Simulation summary

| Crystal | Space group | Case | Theory | Remark | Result |
|---|---|---|---|---|---|
| H atom adsorbed on Mo(321) at a Cl precoverage of 7.2 nm⁻² | - | 1.11 nm² surface supercell | RPBE//rev-vdW-DF2 | the same calculation in rev-vdW-DF2 missed its lab check on clean surfaces | formation energy (against H2(g)) -0.35 eV; change in adsorption energy from the clean surface (positive if weaker) 0.34 eV |
| MoS2 | - | recoiling S atom, 2H polytype, bonded to 3 Mo, 150-atom cell at 0 K, at r2SCAN+rVV10's lattice, kicked along [-1 0.24 0.76 0.03], 38° from pointing at a bonded neighbour, on a line that passes 0.9 Å from the S atom 3.0 Å ahead, one trajectory after a recoil of 18.8 eV | PBEsol on r2SCAN geometries | not checked against measurements | energy stored in the relaxed damage 5.56 eV |
| low-density amorphous structure of InGaZnO<sub>4</sub> at 4.75 grams per cubic centimetre | - | Zn atom (neighbours O at 1.86, 1.88 and 1.91 Å; nearest metal Ga at 3.06 Å; 4.64 Å from the defect) at an O vacancy with two H 3.0 Å away (charge +1; as H2; the missing O was bonded to 1 Ga and 2 Zn; the metals nearest to the vacant site are Ga at 1.8 Å, Zn at 2.6 Å, Zn at 2.8 Å, In at 3.1 Å and Ga at 3.7 Å) | DFT-r2SCAN | a learned potential made the glass; the structure isn't a minimum in HSE06; this form is never the stable one in HSE06 | net s spin on the atom (in its PAW sphere) 0.004 electrons; net p spin on the atom (in its PAW sphere) 0.003 electrons; net d spin on the atom (in its PAW sphere) 0.001 electrons |
| 4H-SiC | - | Mg–F defect pair (Mg<sub>Si</sub>–F<sub>i</sub>), 4H polytype, charge -1, on the Si site with 4 C at 1.88 to 1.89 Å, atom: C with 1 F at 1.44 Å and 3 Si at 1.87 to 1.88 Å, 1.4 Å from the defect | HSE06 ΔSCF on r2SCAN geometries | such values missed their lab check | core-level C 1s binding-energy shift (relative to the same site in the perfect crystal) 1.76 eV; core-level C 1s binding-energy shift (relative to the mean over C's sites in the perfect crystal) 1.78 eV |
| TaN | #187 | self-supporting film (orientation (0001), thickness 1.3 nm), 9 atomic layers, Ta-terminated on both sides, ordered F adlayer of 6.7 atoms/nm² on the top surface | PBEsol on rescaled r2SCAN geometries | this method missed its lab check on elements' work functions | work function (mean of the top and bottom faces) 4.79 eV |
| a shorted capacitor of polar (Pca21) ZrO2 (001) between Mo(110) electrodes | - | 8 cation planes thick, bcc Mo strained to fit the film, abrupt single-domain model, polarization counted from cubic fluorite, with 1/2 O removed and 1/2 N added for each outermost cation at its top interface, polarized toward the top interface, at the interface that the polarization points toward | r2SCAN+rVV10 | not checked against measurements; the film reconstructed here | areal density of contacts from the film's N to the electrode's Mo 11.3 per nm²; shortest length of contacts from the film's N to the electrode's Mo 2.07 Å; mean length of contacts from the film's N to the electrode's Mo 2.17 Å; areal density of contacts from the film's O to the electrode's Mo 7.5 per nm²; shortest length of contacts from the film's O to the electrode's Mo 2.14 Å; mean length of contacts from the film's O to the electrode's Mo 2.18 Å |
| (001) face of monoclinic HfO<sub>2</sub>, reconstructed while bare and then modified by replacing O with 2 F at 2.8 per nm² | - | recoil ejection of HfF from the surface, one trajectory at a recoil energy of 21.16 eV, collective outward-normal kick to HfF including bridging ligands, 4 Hf-O, 1 Hf-F and 1 F-Hf surface bonds, Hf 1.21 Å below the highest atom, 1.06 nm² cell, 0 K, departing species defined as the kicked atoms and any ligands hanging on them, excluding any that split off | r2SCAN molecular dynamics | - | magnetic moment within the departing fragment's atomic spheres (at 13.07 fs) 0.00 μB; magnetic moment within the departing fragment's atomic spheres (at 23.72 fs) 0.00 μB; magnetic moment within the departing fragment's atomic spheres (at 37.65 fs) 0.00 μB; magnetic moment within the departing fragment's atomic spheres (at 52.64 fs) 0.00 μB; magnetic moment within the departing fragment's atomic spheres (at 69.54 fs) 0.00 μB; magnetic moment within the departing fragment's atomic spheres (at 90.71 fs) 0.00 μB |
| amorphous oxide with a metal composition of In:Ga:Zn = 1:3:6 | - | Ga atom (bonded to 4 O; 2.72 Å from the defect) at an O vacancy holding one H (charge -1; as H on metal; the missing O was bonded to 2 Ga and 2 Zn; nearest metals Zn at 1.8 Å, Zn at 2.2 Å, Ga at 2.7 Å, Ga at 3.1 Å and Ga at 3.4 Å) | HSE06 on r2SCAN geometries | such values missed their lab check; a learned potential made the glass; it may ionize in a larger cell; metals trap two of the electrons, and in HSE06 such forms are almost never as stable as charge +1 | quadrupole coupling C_Q of ⁷¹Ga -33.3 MHz |
| a-InZnO (In:Zn = 1:2) | - | O atom (bonded to 4 Zn at 1.90 to 2.10 Å), defect-free, melt-quenched sample 5 | r2SCAN with semicore states | such values missed their lab check; a learned potential made the glass | quadrupole coupling C_Q of ¹⁷O 1.83 MHz |
| the gas-phase dissociation TaCl2Br3 → TaCl2Br2 + Br | - | - | CCSD(T)//ωB97X-D3(BJ) | not checked against measurements | bond dissociation energy at 0 K 2.85 eV |
| HfZrO4 | Pc | N on O's site next to Sc on Hf's site, polar orthorhombic phase, Hf and Zr in alternate (001) planes, charge +1, spin 1/2, on the O site with 2 Hf and 1 Zr at a mean 2.11 Å, about C1 symmetry, nucleus: O with 2 Hf at 2.12 to 2.29 Å and 2 Zr at 2.16 to 2.19 Å, 2.52 Å from the atom with the most spin | DFT-HSE06 | - | net p spin on the atom (in its PAW sphere) 0.012 electrons |
| the reaction SiI3N(C(CH3)(NCH3))(CH3)* → SiI2N(C(CH3)(NCH3))(CH3)* + I* on Ni/Si-terminated NiSi(010) (axes b < a < c) | - | - | rev-vdW-DF2 | not checked against measurements; a lower, chelated state may have been missed | reaction energy (each species adsorbed separately) -1.63 eV |
| monoclinic ZrO2 | P21/c | Ga on Zr's site, net spin 2 μB at charge +1 and 1 μB at charge 0, in a metastable form at charge 0 | DD-r2SCAN | the same atoms are lower as another defect; the host also self-traps holes; such values missed their lab check | vertical photoionization energy (hole release from charge +1) 2.54 eV |
| the reaction 2 [AlH(CH3)2]2(g) + 1/3 [CuI]3(g) → CuAl(s) + 2 Al(CH3)3(g) + Al(CH3)2I(g) + 2 H2(g) | - | - | r2SCAN+rVV10//rev-vdW-DF2 | this method missed its lab check, putting depositions too far uphill | electronic reaction energy -0.11 eV; reaction free energy with each gas at 1 bar (200 °C) -2.02 eV; reaction free energy with each gas at 1 bar (300 °C) -2.38 eV; reaction free energy with each gas at 1 bar (400 °C) -2.75 eV |
| α-quartz SiO2(0001) with 9.7 geminal silanols per nm² | - | etch step (*O)2Si(OH)2 + HF(g) + MeOH(g) → (*O)2SiF(OH) + CH3OH(g) + H2O(g) (HF replacing OH, with MeOH as the proton's relay), 1.44 nm² cell | transition-state theory on rev-vdW-DF2//r2SCAN+rVV10 | r2SCAN+rVV10 missed its lab check on barriers; the products lie above the transition state | log10 of the rate constant of crossing the barrier in s⁻¹ (from the adsorbed state, 25 °C) -0.3; log10 of the rate constant of crossing the barrier in s⁻¹ (from the adsorbed state, 250 °C) 5.1; log10 of the rate constant of crossing the barrier in s⁻¹ (from the adsorbed state, 600 °C) 8.0 |
| beta-Si<sub>3</sub>N<sub>4</sub> | - | Al–Mg defect pair (Al<sub>Si</sub>–Mg<sub>Si</sub>), charge-state-specific ground-state geometry | DFT-HSE06 | the supercell may bias an open shell's anisotropy; not checked against measurements | slope of the formation energy with tensile biaxial strain in the (001) plane (charge 0) -369 meV/%; slope of the formation energy with tensile strain under uniaxial stress along [100] (charge 0, minimum over orientations) -206 meV/%; slope of the formation energy with tensile strain under uniaxial stress along [100] (charge 0, maximum over orientations) -53 meV/% |